First-principles data

crystal  symmetry  system  theory  remark  result
TiSi2  Fddd  F trapped at a vacancy of Ti  PBEsol on rescaled r²SCAN geometries  not checked against measurements  log10 of the vacancy concentration per host atom required to trap 50% of the F at 100 °C -26.4; log10 of the vacancy concentration per host atom required to trap 50% of the F at 400 °C -14.8; log10 of the vacancy concentration per host atom required to trap 50% of the F at 800 °C -9.5
polar dissociation of an isolated RuCl₄ molecule to RuCl₃⁺ and Cl⁻ by electron impact  -  -  CCSD(T)//ωB97X-D3(BJ)  not checked against measurements; a ground state's spin is unsure  reaction threshold energy from thermochemistry at 0 K 8.39 eV
InBi  P4/nmm  r2SCAN structure  r²SCAN + Boltzmann transport with a constant mean free path  not checked against measurements; without dispersion, so weakly bound layers or chains may lie too far apart  transverse ordinary magnetoresistance Δρ/ρ_0 (three-axis mean, B × mean free path = 100 T·nm) 4.4 %; transverse ordinary magnetoresistance Δρ/ρ_0 (three-axis mean, B × mean free path = 1000 T·nm) 120 %; orbital LMR at B × MFP = 100 T nm (mean of three axes) 2.2 %; orbital LMR at B × MFP = 1000 T nm (mean of three axes) 28 %
gallium dangling bond back-bonded to three nitrogen atoms near the interface of SiO₂ on polar Al₀.₂₅Ga₀.₇₅N faces  -  0.6 Å into the Al0.25Ga0.75N from interface 1, the metal face, (0001), of Al0.25Ga0.75N against SiO2, total charge 0, reaction: among the atoms of Ga• + HF, a step that breaks O-H and forms O-H  r²SCAN+rVV10 + transition-state theory with a kT/h prefactor  one path at one site in one model; a more direct path may be much lower; more than one step, with one saddle converged; the reactants have a lower arrangement; not checked against measurements  order of magnitude, log10(k/s⁻¹), of the forward rate with zero-point vibrational energy correction at 125 °C 2.7; order of magnitude, log10(k/s⁻¹), of the forward rate with zero-point vibrational energy correction at 400 °C 7.1
HfO₂, antipolar o-phase (Pbca), Mo on 12.5% and compensating vacancies on 6.25% of cation sites  -  zero stress, one Hf₂₆Mo₄O₆₄ special quasirandom structure (SQS)  HSE06 on r²SCAN+rVV10 geometries  not checked against measurements  energy difference from the polar Pca2_1 phase, E − E(Pca2_1) 30.7 meV per formula unit
amorphous In-Ga-Zn-O (In:Ga:Zn = 1:2:1)  -  O atom (bonded to 1 In, 1 Ga and 2 Zn at 1.96 to 2.17 Å), no defects, quench #2  r²SCAN with semicore states  such values missed their lab check; a learned potential made the glass  ¹⁷O C_Q 3.67 MHz
slab model of the orthorhombic Pca21 HfO₂ (010) surface (free-standing, 6 cation layers)  -  polar axis [001], NH₃-covered surfaces (2 NH₃/26 Å² each)  r²SCAN+rVV10  not checked against measurements  mean cation–anion bond length in cation layer 1 (numbered from the surface, average of the two faces) 2.147 Å; mean cation–anion bond length in cation layer 2 (numbered from the surface, average of the two faces) 2.130 Å; mean cation–anion bond length in cation layer 3 (numbered from the surface, average of the two faces) 2.134 Å
Si(110), with one H on each top Si atom, after replacing 2.4 H per nm² by Br  -  1.25 nm² cell  r²SCAN+rVV10  this method missed its lab check on level shifts  vacuum level shift relative to the unmodified surface, referenced to the electrostatic potential deep in the slab 0.46 eV
hydroxylated monoclinic ZrO2(-111), with 4.5 bridging OH per nm²  -  tricarbonyl(trimethylenemethane)ruthenium adsorbed on a full inhibitor layer of acetylacetone (enol) (bound by Hacac + OH* → C5H7O2* + H2O; 3.0 per nm²), less one molecule per cell,, 1.33 nm² cell, gas at 10 Pa  transition-state theory on optB88-vdW//r²SCAN+rVV10  not checked against measurements; the reference layer relaxed to a lower form; with estimated vibrations  log10 θ_mol,eq (fractional, non-reactive) at 250 °C -7.2
rock-salt magnesium oxide  -  V(Mg) defect, charge -1, spin 1/2, about C4v symmetry, nucleus: Mg with 6 O at 2.01 to 2.22 Å, 2.22 Å from the atom with the most spin  HSE06 hybrid DFT  HSE06, which gave the structure, may spread the hole too far; the isotropic part lacks core polarization  ²⁵Mg isotropic hyperfine coupling constant 5.49 MHz; b(²⁵Mg) = (A∥ − a)/2 -0.85 MHz
third transition state in the aqueous cleavage of the Ge-H bond of Ge(OH)3-H by OH⁻  -  3 further explicit waters, etchant at 1 mol/L, associative path; at this point: H transfer  B3LYP-D4/C-PCM  -  Ge–H(leaving group) distance 3.343 Å; imaginary frequency (absolute value) 1216 cm⁻¹
α-cristobalite SiO2(101) with 4.9 single silanols per nm²  -  band of the Si-O stretch of O bonded to Ru and Si (mixed with the motion of the slab's own bonds; one mode per cell) at the reacting site after the step O-H* + RuCp2 → O-Ru(C5H5)* + CpH, 1.6 nm² cell  DFT (PBEsol)  such values missed their lab check in r2SCAN+rVV10; the product may have lower forms  ω_harm 989 cm⁻¹
gaseous In(O)Me  -  name: methyloxoindium  ωB97M-V//ωB97X-D3(BJ)  -  energy of the relaxed cation relative to the cation at the neutral geometry -0.25 eV
In(C₂H₃O₂)(OH)(H₂O)₄⁺ (aq)  -  octahedral, singlet, ligand bound by 1 carboxyl O; ligand, in any protonation state: acetate  B3LYP-D4/C-PCM with no outer waters  -  In–O(carboxyl) bond length 2.160 Å; indium–hydroxide bond length 2.051 Å; minimum In–O(H2O) bond distance 2.217 Å; d_max(In–OH2) 2.280 Å
the reaction AlClI2* → AlI2* + Cl* on Al/Sc-terminated Al3Sc(111)  -  -  harmonic transition-state theory on rev-vdW-DF2  this method missed its lab check on barriers  log10(k_1/s⁻¹), forward step, T = 200 °C 9.5; log10(k_1/s⁻¹), forward step, T = 300 °C 10.1; log10(k_1/s⁻¹), forward step, T = 400 °C 10.5; log10 of the reverse rate constant in s⁻¹ at 300 °C, per site at unit coverages 10.0; log10 of the reactive sticking probability at 300 °C 0.0
3C-SiC (F-43m) with B on 3.12% of the C sites (1.5×10²¹ cm⁻³)  -  periodic array of neutral dopants, at the undoped r2SCAN lattice, no spin-orbit coupling  r2SCAN meta-GGA  the same calculation in HSE06 missed its lab check  theoretical band gap change of the undoped host at the same hole concentration in a jellium background 0.039 eV; hole optical mass in the jellium-doped pure host at equal carrier density 0.714 m_0; unscreened plasma energy of the undoped host at the same hole concentration with a jellium background 1.71 eV